First-principles data

Within transition-state theory on r²SCAN+rVV10, the reaction [C6H9]* + RuO4 → [C6H9]O2RuO2* at a full inhibitor layer of 1-hexyne (bound by BuCCH → C6H9* + ½ H2; 5.6 per nm²), less one molecule per cell, on bare TiN(100) (1.78 nm² cell, gas at 10 Pa) (remark: not checked against measurements; an unconfirmed saddle; its electronic state is in doubt; other bonds change too; the adsorbed precursor is ionized, so this holds only at about one per cell; with estimated vibrations) is found to have a log10 of the site-normalized net reaction rate in s⁻¹ at 150 °C, with competing channels neglected of 4.3, a log10 of the site-normalized net reaction rate in s⁻¹ at 250 °C, with competing channels neglected of 4.3 and a log10 of the site-normalized net reaction rate in s⁻¹ at 350 °C, with competing channels neglected of 4.2. Within transition-state theory on r²SCAN+rVV10, the reaction AlCl3 → AlCl2* + Cl* at a full inhibitor layer of butanethiol (bound by BuSH → C4H9S* + ½ H2; 6.1 per nm²), less one molecule per cell, on pristine W(110) (1.48 nm² slab cell, gas phase at 10 Pa) (remark: not checked against measurements; from a constrained structure, not a true saddle; the inhibitors move aside, over an unknown barrier; the rate leaves out the wait in a deeper state, so may be far too fast; the reference layer relaxed to a lower form; the top may be a constrained point on the way into the layer; with estimated vibrations) is found to have a log10 of the site-normalized net reaction rate in s⁻¹ at 150 °C, with competing channels neglected of -5.3, a log10 of the site-normalized net reaction rate in s⁻¹ at 250 °C, with competing channels neglected of -4.3 and a log10 of the site-normalized net reaction rate in s⁻¹ at 350 °C, with competing channels neglected of -3.6. Within transition-state theory on HSE06-D3(BJ)//r²SCAN+rVV10, the reaction C3H4F3S* → C3H3F3 + S* + H* at a full inhibitor layer of CF3C2H4SH (bound by CF3C2H4SH + OH* → C3H4SF3* + H2O; 3.3 per nm²) on a-HfO<sub>2</sub> with an OH site density of 6.7 sites/nm² (lateral cell area: 1.19 nm²) (remark: r2SCAN+rVV10 missed its lab check on layers' densities and losses; one patch of a glass that a learned potential made; with estimated vibrations) is found to have a log10 of the forward rate constant in s⁻¹ at 250 °C of -6.2. H2O adsorbed on a full inhibitor layer of butanoic acid (bound by nPrCOOH + OH* → C4H7O2* + H2O; 3.4 per nm²) on a-SiO<sub>2</sub> with an OH site density of 4.1 sites/nm² (lateral cell area: 1.45 nm²) was studied in r²SCAN+rVV10 (remark: one patch of a glass that a learned potential made; the slab has a lower form), where its d<sub>min</sub>(O_molecule–H_surface) equals 1.67 Å, its d<sub>min</sub>(H_molecule–O_surface) equals 1.95 Å and its Bader charge of the adsorbate equals 0.02 e. The reaction [C6H6N]* + Hf(MeCp)2Me2 → Me* + [C6H6N]Hf(MeCp)2Me* (Hf(MeCp)2Me2 = dimethylbis(methylcyclopentadienyl)hafnium) at a full inhibitor layer of aniline (bound by aniline → C6H6N* + ½ H2; 1.9 per nm²), less one molecule per cell, on pristine Ru(0001) (lateral cell area: 1.57 nm²) was studied in optB88-vdW//r²SCAN+rVV10 (remark: not checked against measurements), where its reaction energy to the adsorbed products, relative to the separated reactants equals -1.69 eV. The reaction [C4H7O2]* + HfCl4 → Cl* + [C4H7O2]HfCl3* at a full inhibitor layer of butanoic acid (bound by nPrCOOH → C4H7O2* + ½ H2; 6.1 per nm²), less one molecule per cell, on bare Cu(111) (1.48 nm² cell) was studied in r²SCAN+rVV10, where its Hf–O distance between the reacting atoms in the transition state equals 2.40 Å, its Hf–Cl distance between the reacting atoms in the transition state equals 3.18 Å and its Cl–Cu distance between the reacting atoms in the transition state equals 2.59 Å. Within HSE06-D3(BJ)//r²SCAN+rVV10, the reaction Ru(tmm)(CO)3 → Ru(tmm)(CO)2* + CO (Ru(tmm)(CO)3 = tricarbonyl(trimethylenemethane)ruthenium) at a full inhibitor layer of aniline (bound by aniline + OH* → C6H6N* + H2O; 2.7 per nm²) on amorphous MoO<sub>3</sub> with 4.1 OH/nm² (model of the native oxide on Mo) (lateral cell area: 1.46 nm²) (remark: not checked against measurements; a structure isn't fully relaxed; one patch of a glass that a learned potential made) is found to have a ΔE, separated reactants → separated products of 0.76 eV. Within r²SCAN+rVV10, the reaction O-H* + Ru(dmbd)(CO)3 → O-Ru(CO)3(dmbd·H)* (Ru(dmbd)(CO)3 = tricarbonyl(2,3-dimethylbutadiene)ruthenium) on Si(100)(2×1) saturated with one OH/H pair per dimer (all OH on one side of the row) (lateral cell area: 1.18 nm²) is found to have a product-state length of the newly formed H–C bond of 1.09 Å and a product-state length of the newly formed Ru–O bond of 2.08 Å.